Simulation summary

Compound, Symmetry, Case, Theory, Result
lead titanium oxide, R3m, -2% [0001] uniaxial strain, GW (G0W0 from PBE), calculated smallest direct gap 3.575 eV
Lu3AlN, Pm-3m, -, DFT-PBEsol, D_calc 9.785 g/cc; mean NN distance 2.479 angstrom; a-axis lattice constant 4.579 angstrom; mean distance d_avg of the 2 nearest atoms from the Lu site 2.290 angstrom